Calculated properties

| Formula | Case | Method | Remark | ¹⁷O quadrupole coupling constant (C_Q) [MHz] |
|---|---|---|---|---|
| low-density amorphous InGaZnO4 (4.75 g/cm³) | O atom (bonded to 1 In, 1 Ga and 2 Zn; 3.06 Å from the defect) at an O vacancy (charge +2; the missing O was bonded to 1 In and 2 Ga; nearest metals In at 2.0 Å, Ga at 2.7 Å, Ga at 3.0 Å, Ga at 3.2 Å and Ga at 3.7 Å) | HSE06 on r2SCAN geometries | such values missed their lab check; a learned potential made the glass; includes a lasting rearrangement of the glass | 4.39 |